We ran PET-MAD (a learned potential) on a Σ17(223) boundary in Cu with C inserted in cavity 2 and S substituted for the small-volume Cu atom and found that its segregation energy per defect is -0.149 eV, its boundary energy is 0.532 J/m² and its excess volume is 0.863 Å.
We ran PET-MAD (a learned potential) on a Σ11(113) grain boundary in Rh with P for its roomy atom and found that its segregation energy per defect is -1.11 eV, its boundary energy is -1.05 J/m² and its excess volume is 1.00 Å.